## 1T-SnSe2 (space group P-3m1)
revM11 results
calculated band gap: 5.31 eV
experimental value: band gap = 1.02 eV

## rock salt titanium nitride (space group #225), (111) biaxial strain, ε = +1%
DFT (PBEsol) results
calculated band gap: 0.00 eV
experimental value: unstrained TiN (rock-salt (B1), Fm-3m): band gap = 0 eV (a metal, no gap)